crystal  system  functional  remark  energy of the initial state relative to the neutral dangling bond alone, H2 in the gas and a hole at the valence edge of In0.5Ga0.5As [eV]  energy of the transition state relative to the neutral dangling bond alone, H2 in the gas and a hole at the valence edge of In0.5Ga0.5As [eV]  energy of the final state relative to the neutral dangling bond alone, H2 in the gas and a hole at the valence edge of In0.5Ga0.5As [eV]
Ga dangling bond with two As and one O back-bond near the Al₂O₃/cation-terminated In₀.₅Ga₀.₅As(001) interface  0.5 Å into the In0.5Ga0.5As from interface 1, the upper cation-terminated (001) face of In0.5Ga0.5As against Al2O3, total charge +1, reaction: Ga-H + H on an anion → bare Ga + H2  r2SCAN  one path at one site in one model; not checked against measurements  -1.05  -0.40  -0.61